Calculated properties

monoclinic Zr2Br3Cl (Pm) was studied in HSE06, where its theoretical minimum direct energy gap equals 0.99 eV.
tetragonal Ta5Sb4 (I4/m) was studied in r²SCAN, where its theoretical bandgap equals 0.0 eV.
In experiments on NaFeO2 (Pna21), the density is 3.36 g/cm³ (β, orthorhombic, calculated from X-ray cell). Within PBE+U, beta-NaFeO2 is found to have a theoretical density of 3.27 g/cc.
Within r²SCAN, tetragonal Fe4Co2NiIr (P4mm) is found to have a theoretical density of 10.27 g/cc, a formation energy with respect to competing phases of 55 meV atom⁻¹, an E_coh per atom of 5.12 eV/atom and a DOS at the Fermi level of 0.75 per eV per atom.
rhombohedral K4ZnP2 (R-3m) was studied in r²SCAN, where its theoretical density equals 1.99 g/cc, its formation energy with respect to competing phases equals -76 meV atom⁻¹ and its E_coh per atom equals 2.20 eV/atom.
Measurements on V2O3 (R-3c) find a formation enthalpy of -1213 kJ/mol (298 K). corundum-type V2O3 was studied in PBE, where its ΔHf equals -2.3 eV/atom.
Within a learned potential (on structures that it relaxed and DFT didn't), orthorhombic Mg3B2N4 (Ibam) (ion: Mg, by: vacancy, directions: 1) is found to have a MLIP energy barrier for magnesium migration via the vacancy mechanism of 1.13 eV.
Within r2SCAN+rVV10, monoclinic RbTaSe3 (C2/m) (no spin) is found to have a ΔHf of -1.1 eV/atom.
Within PBE, monoclinic Sr2SbF7 (C2/c) is found to have a ΔHf of -3.3 eV/atom.
Within r²SCAN, W2MoIr6Zn (Pm) (no spin) is found to have a theoretical density of 19.21 g/cc, an E_coh per atom of 6.79 eV/atom and a DOS at the Fermi level of 0.67 per eV per atom.
trigonal RbAc2AsS2 (P-3m1) was studied in r2SCAN+rVV10, where its magnetic moment equals 0.0 μB/atom.
Within PBE, orthorhombic Zr2Mn2TlAl (Cmcm) is found to have a largest local moment of 2.75 μ_B, a μ0M of 0.00 T, an abs(P(EF)) of 0.0 % and an energy by which FM order is favored over the best competing order of -52 meV per magnetic atom.
tetragonal NaMn4As3 (P4/mmm) was studied in PBE, where its largest local moment equals 3.10 μ_B, its μ0M equals 0.00 T, its abs(P(EF)) equals 0.0 % and its energy by which FM order is favored over the best competing order equals -49 meV per magnetic atom.
Within PBEsol, tetragonal Li4SiS4 (P4_2/nmc) is found to have a magnetic moment of 0.0 μB/atom.
hexagonal V2CoB6 (P6/mmm) was studied in r²SCAN, where its magnetic moment equals 0.0 μB/atom.
cubic RbCuF3 was studied in r²SCAN, where its largest local moment equals 0.77 μ_B, its μ0M equals 0.17 T, its abs(P(EF)) equals 100 % and its energy by which FM order is favored over the best competing order equals 22 meV per magnetic atom.